First-principles data

compound  space group  case  functional  remark  formation energy E_f [eV]
Bi2Sn4Cu5Au  P3m1  neutral tin vacancy (V_Sn) (site 3 of 4), 36 atoms per supercell, pure elements as reference  DFT-r2SCAN  -  1.3
Sn5CdTe6  C2/m  neutral tin vacancy (V_Sn) (site 2 of 3), 36 atoms per supercell, pure elements as reference  DFT-r2SCAN  -  0.6
Sc5Sb4Bi  Immm  neutral scandium vacancy (V_Sc) (site 2 of 3), 30 atoms per supercell, pure elements as reference  MACE-MPA-0 (machine-learned potential)  -  3.3
Ti3CN2  P4/nmm  neutral carbon vacancy (V_C), 48 atoms per supercell, pure elements as reference  DFT-r2SCAN  -  1.3
Zn5Cd2S5Se2  R3m  neutral oxygen interstitial (O_i), 42 atoms per supercell, pure elements as reference  DFT-r2SCAN  -  0.4
HfY2MgO6  R3  neutral hafnium self-interstitial (Hf_i), 40 atoms per supercell, pure elements as reference  DFT-HSE06  doubtful: it includes the strain energy of another functional's geometry  6.7
UPS  P4/nmm  neutral P vacancy, 24-atom cell, from the pure elements  MACE-MPA-0 (machine-learned potential)  -  1.6
Ti7CN6  C2/m  neutral titanium vacancy (V_Ti) (site 1 of 4), 42 atoms per supercell, pure elements as reference  r2SCAN+D3(BJ)-ATM  -  4.5